When InSc3N4 in Pmmm (+1.5% shear strain between [100] and [010]) is calculated with DFT (PBEsol), the theoretical band gap is 0.65 eV.
We ran GFN1-xTB (tight binding) on Ge3Si in P3m1 (+1.2% uniaxial strain along [1-100]) (remark: doubtful: so small a gap may close between the k-points) and found that its theoretical band gap is 0.07 eV.
When lithium manganese arsenate in Pnma (+1% uniaxial strain along [001]) is calculated with DFT (r2SCAN) (remark: not the ground state), the theoretical band gap is 1.35 eV.
When SnTiCd2O6 in R3 (+2% biaxial strain in the (0001) plane) is calculated with GLLB-SC, the theoretical band gap is 4.04 eV.
When Nb3Ta3C4 in P3m1 is calculated with rev-vdW-DF2, the theoretical band gap is 0.00 eV.
We ran PBE0 on InBi3S3Se3 in R3m (+2% biaxial strain in the (001) plane, other dimensions held) and found that its theoretical band gap is 1.55 eV.
We ran PBE+D2 on FeCoNi2 in R-3m and found that its theoretical band gap is 0.00 eV.
Measurements on GeSb4Te7 (amorphous) find an optical gap of 0.5 eV (film, optical transmission). When hexagonal GST147 (+2.4% biaxial strain in the (0001) plane, other dimensions held) is calculated with HSE06@PBE (remark: doubtful: the step to a band edge, which was taken from another method's bands, may not hold here), the theoretical band gap is 0.31 eV.